First-principles data

crystal & symmetry & theory & remark & result \\
\hline
Ni2CuAl5 & Pm & r2SCAN meta-GGA & - & electron-phonon coupling constant λ 0.362; electrons' mean free path at 300 K 9.567 nm \\
tetragonal Sr2Cu2CoO2S2 & I4/mmm & vdW-DF & - & energy of formation -1.57 eV/atom \\
tetragonal Pd5Cu & P4/mmm & MACE-MPA-0 (machine-learned potential) & - & volume 15.0 Å³/atom \\
orthorhombic ZrMoN2 & Amm2 & optB86b-vdW & doubtful: it includes the strain energy of another functional's geometry & energy of formation -1.17 eV/atom \\